Simulation summary

## O-deficient site (V_O) with added N close to the a-HfO2/a-In2O3 interface, 2.0 Å into the a-HfO2 from interface 1
r2SCAN results
remark: one site in one model; a metastable level in HSE06; the same calculation in HSE06 missed its lab check
transition level above valence band of amorphous In2O3 (0/-1): 1.09 eV